Calculated properties

Q: What does DFT (r2SCAN) give for the (103) surface of SrRh2P2 (space group I4/mmm) (ending in Rh over P)?
A: The E_surf is 0.8 J/m².

Q: What does DFT (r2SCAN) give for a (100)-oriented surface of AlW₂V (space group Ama2) (terminated by a half-occupied layer of W over VWAl)?
A: The E_surf is 3.1 J/m².

Q: What does DFT (r2SCAN) give for the (110) surface of Sc5Ge2Te2 (space group Cmce) (ending in half a plane of Sc over Sc and Ge)?
A: The E_surf is 1.0 J/m².

Q: What does DFT (r2SCAN) give for a (011)-oriented surface of PdK₂S₂ (space group Immm) (terminated by K over S)?
A: The E_surf is 0.3 J/m².